DFT results

Zr2VTe6 (space group C2/m) by r2SCAN+rVV10 -> nearest-neighbour V–Te distance 2.78 Å, nearest-neighbour Zr–Te distance 2.83 Å
Mo<sub>2</sub>Cr<sub>3</sub>B<sub>2</sub> (space group #12) by r2SCAN meta-GGA -> 4d-projected electron count per Mo site in the occupied bands 5.1, centroid of the occupied Mo 4d PDOS (E<sub>F</sub> = 0) -3.28 eV, 3d-projected electron count per Cr site in the occupied bands 5.1, centroid of the occupied Cr 3d PDOS (E<sub>F</sub> = 0) -2.61 eV, 2p-projected electron count per B site in the occupied bands 2.5, centroid of the occupied B 2p PDOS (E<sub>F</sub> = 0) -4.59 eV
ZrV<sub>2</sub>B<sub>2</sub> (space group #139) by r2SCAN meta-GGA -> mean Bader basin volume V<sub>Bader</sub> of Zr 12.4 Å3, mean Bader basin volume V<sub>Bader</sub> of V 10.9 Å3, mean Bader basin volume V<sub>Bader</sub> of B 12.0 Å3
Mn<sub>2</sub>CoNi<sub>2</sub>PtAl<sub>2</sub> (space group #115) by r2SCAN meta-GGA -> d(log moment)/d(log volume) 0.48, bulk modulus 174 GPa